Crystal	Symmetry	System	Functional	Remark	Result
amorphous In-Ga-Zn oxide (In:Ga:Zn = 1:2:1)	-	O atom (bonded to 2 In and 1 Ga; 3.62 Å from the defect) at an O vacancy holding one H (charge +1; as H on metal; the missing O was bonded to 2 In and 1 Ga; nearest metals In at 2.0 Å, In at 2.1 Å, Ga at 3.0 Å, In at 3.3 Å and Zn at 3.3 Å)	r2SCAN	not checked against measurements; a learned potential made the glass; without the cell's charged background, about 0.2 eV higher per unit of positive charge; with the core hole its sign may differ	O 1s XPS binding energy shift (initial-state approximation) referenced to the mean of all O sites in the defect-free film 0.40 eV; initial-state chemical shift of the O 1s XPS binding energy from the same atom's defect-free value -0.08 eV
GaN (gallium nitride)	#186	Fe solute atom at an Ga lattice site near the I2 SF on (0001), net charge 0 e	r2SCAN	not checked against measurements	segregation energy at the site closest to the fault plane (negative = bound) -0.005 eV; minimum segregation energy among sites near the fault, negative if attractive -0.007 eV; change in fault energy per 1% of sites, estimated for a dilute random solid solution 0.0 mJ/m²